Computed values

PBE0@PBE run on tin(IV) sulfide (SnS2), sheet finished: electron affinity (EA) = 4.57 eV
rSCAN run on Bi3SbS6, sheet (remark: doubtful) finished: electron affinity (EA) = 5.29 eV
HSE06 run on ScSbS3, sheet (remark: doubtful) finished: electron affinity (EA) = 4.99 eV
PBEsol run on stannous oxide (SnO), sheet finished: electron affinity (EA) = 2.48 eV
r2SCAN run on SnSSe, sheet, -2.4% uniaxial strain along a shortest lattice vector (remark: doubtful) finished: electron affinity (EA) = 5.38 eV
PBE+SOC run on molybdenum(IV) sulfide (MoS2), sheet, +2% uniaxial strain along a shortest lattice vector, other dimensions held finished: electron affinity (EA) = 4.47 eV
LDA run on ordered GeS0.5Se0.5, sheet, +2.4% biaxial strain in its plane (remark: doubtful) finished: electron affinity (EA) = 3.70 eV
r2SCAN run on tin(IV) selenide (SnSe2), sheet, +2.4% uniaxial strain in its plane, at right angles to a shortest lattice vector finished: electron affinity (EA) = 5.43 eV
PBE run on Pt2SnTeS2Se3, sheet (remark: doubtful) finished: electron affinity (EA) = 4.66 eV
PBEsol run on gallium(II) selenide (GaSe), sheet finished: electron affinity (EA) = 4.06 eV
HSE06@PBE run on antimony tritelluride (Sb2Te3), sheet, +2% biaxial strain in its plane finished: electron affinity (EA) = 4.48 eV
PBE run on ordered InTe0.25Se0.25S0.5, sheet, -1% uniaxial strain in its plane, at right angles to a shortest lattice vector (remark: doubtful) finished: electron affinity (EA) = 4.54 eV